First-principles data

With LAK ΔSCF on r2SCAN geometries, we obtain for an O atom (neighbours Ga at 1.87 Å (which has 4 O), Ga at 1.91 Å (3 O), In at 2.20 Å (6 O); 1.95 Å from the defect) at an O vacancy holding one H (charge -1; as H on metal; the missing O was bonded to 3 Ga; nearest metals Ga at 1.6 Å, Ga at 1.8 Å, Ga at 2.5 Å, Ga at 3.4 Å and Ga at 3.6 Å) in amorphous ternary oxide containing indium and gallium in a mole ratio of 1 to 5 (remark: not checked against measurements; a learned potential made the glass; metals trap two of the electrons, and in HSE06 such forms are almost never as stable as charge +1; without the cell's charged background, about 0.2 eV higher per unit of positive charge) an O 1s core-level binding energy shift relative to the O average in the defect-free film of -0.97 eV.

With PBEsol ΔSCF on r2SCAN+rVV10 geometries, we obtain for an O atom (bonded to 3 Ta of the surface; one of 2 alike) of reacted MoO2Cl2 (split into ClMo (on Ta), 2 × O (on Ta) and Cl (on Ta)) on bare θ-TaN(0001), ending in Ta (coverage 1.12 per nm²) (remark: not checked against measurements; the surface is metastable, as it has a lower form; other products may be lower) an O 1s BE shift (after adding the work function of the surface without adsorbates, reference: O attached to Mo in MoO2Cl2 vapor) of -2.63 eV.

With LAK ΔSCF on r2SCAN geometries, we obtain for an O atom (neighbours Ga at 1.83 Å (which has 4 O), Zn at 1.95 Å (4 O), Zn at 1.96 Å (4 O); 3.17 Å from the defect) at an O vacancy holding one H (charge -1; as H on metal; the missing O was bonded to 2 Ga and 1 Zn; nearest metals Ga at 1.8 Å, Ga at 1.8 Å, Zn at 2.4 Å, Zn at 3.0 Å and Zn at 3.3 Å) in amorphous ternary oxide containing gallium and zinc in a mole ratio of 1 to 1 (remark: not checked against measurements; a learned potential made the glass; metals trap two of the electrons; without the cell's charged background, about 0.2 eV higher per unit of positive charge) an O 1s core-level binding energy shift relative to the O average in the defect-free film of -0.56 eV.

With r2SCAN ΔSCF on HSE06 geometries, we obtain for an O atom (bonded to 2 Si at 1.63 to 1.64 Å with an angle of 130°; 2.0 Å from the defect's centre; 2.4 Å into the amorphous SiO2 from the interface) at a Si dangling bond (backed by three O) with added F (charge 0; 4.0 Å into the amorphous SiO2 from the interface) in a stack of SiO2-covered Si(001) (model #4) (remark: atoms' shifts narrowly missed their lab check; one small model of the interface) a ΔBE (O 1s, same atom, with defect minus without) of 0.29 eV.

Calculations on an O atom (bonded to 2 Si at 1.61 to 1.68 Å with an angle of 140°; 3.3 Å from the defect's centre; 0.8 Å into the amorphous SiO2 from the interface) at a Si dangling bond (backed by three Si, a centre of the Pb family) (charge -1; 0.5 Å into the Si0.75Ge0.25 from the interface) in a stack of SiO2/Si0.75Ge0.25(110) stack with the Si0.75Ge0.25 coherently strained to silicon with PBEsol ΔSCF on HSE06 geometries (remark: atoms' shifts narrowly missed their lab check; one small model of the interface) yield a ΔBE (O 1s, same atom, with defect minus without) of -0.47 eV, an O 1s initial-state shift referenced to the same atom without the defect of -0.45 eV and a final-state contribution to the O 1s core-level shift relative to the same atom without the defect of -0.02 eV.

Calculations on an O-site vacancy neighboring substitutional La on the Hf site in baddeleyite-type hafnium oxide (charge -1, on the O site with 3 Hf at 2.04 to 2.14 Å, atom: O with 2 Hf at 1.98 to 2.08 Å and 1 La at 2.24 Å, 2.2 Å from the defect) with PBEsol ΔSCF on r2SCAN geometries (remark: such values missed their lab check) yield a ΔEB(O 1s) relative to the same site in the perfect lattice of -0.57 eV and an O 1s XPS chemical shift vs. the mean of all oxygen sites in the defect-free crystal of -0.81 eV.

Calculations on an O atom (bonded to 1 Si at 1.61 Å and 1 Ru at 2.04 Å with an angle of 146°; 2.1 Å from the defect's centre; 2.0 Å into the amorphous SiO2 from the electrode's outer plane) at an O vacancy (3.8 Å into the amorphous SiO2 from the electrode's outer plane) in a stack of amorphous SiO2 between Ru(0001) electrodes with 1.1 more O per nm² with r2SCAN ΔSCF (remark: atoms' shifts narrowly missed their lab check; one small model of the interface) yield a ΔBE (O 1s, same atom, with defect minus without) of -0.70 eV.

With r2SCAN ΔSCF on HSE06 geometries, we obtain for an O atom (bonded to 1 H at 0.97 Å and 2 In at 2.11 to 2.20 Å; bonded to the added H; 3.0 Å into the amorphous In2O3 from the interface) at an In vacancy with added 3 H (charge 0; 3.4 Å into the amorphous In2O3 from the interface) in a stack of a-HfO2/a-In2O3 stack (remark: atoms' shifts narrowly missed their lab check; one small model of the interface; includes a wider rearrangement of the stack) a ΔBE (O 1s, same atom, with defect minus without) of 1.96 eV.